Calculated properties

According to HSE06, Pt on Si's site next to interstitial C in diamond cubic Si (Fd-3m) (charge -1, spin 1/2, about Cs symmetry, nucleus: Pt with 5 Si at 2.35 to 2.51 Å, part of the defect, 3.47 Å from the atom with the most spin) has a local spin population from Voronoi analysis of 0.002 electrons, an atomic p spin population ρp (PAW sphere) of 0.001 electrons and a Nd↑ − Nd↓ in the atom's PAW sphere of -0.005 electrons.
At the r2SCAN on HSE06 geometries level, the (Oᵢ + Oᵢ) complex in alpha-quartz SiO₂ (P3₂21) (charge -1, spin 1/2, about C1 symmetry, nucleus: O with 1 O at 1.31 Å and 1 Si at 2.03 Å, part of the defect and with the most spin) shows a local spin population from Voronoi analysis of 0.505 electrons.
At the HSE06 level, the (Cl(C) + Hᵢ) complex in 4H-SiC (P6₃mc) (4H polytype, charge +1, spin 1/2, on the quasi-cubic site of C, about C1 symmetry, nucleus: Si with 4 C at 1.87 to 1.90 Å, 3.31 Å from the atom with the most spin) shows a local spin population from Voronoi analysis of 0.018 electrons, an integrated s spin density inside the atomic PAW sphere of 0.007 electrons and an atomic p spin population ρp (PAW sphere) of 0.008 electrons.
At the PBEsol on HSE06 geometries level, Sb(Si) in beta-Si₃N₄ (P6₃/m) (charge 0, spin 1/2, about Cs symmetry, nucleus: Si with 4 N at 1.71 to 1.74 Å, 5.89 Å from the atom with the most spin, mean of 2 alike) (remark: this charge is never the stable one) shows a local spin population from Voronoi analysis of 0.004 electrons.
At the DD-PBE0 on HSE06 geometries level, the (V(O) + Hᵢ) complex in monoclinic HfO₂ (charge -2, spin 1/2, on the O site with 4 Hf at a mean 2.20 Å, about C1 symmetry, nucleus: Hf with 7 O at 2.05 to 2.33 Å and 1 H at 2.49 Å, 5.67 Å from the atom with the most spin) shows a local spin population from Voronoi analysis of 0.001 electrons.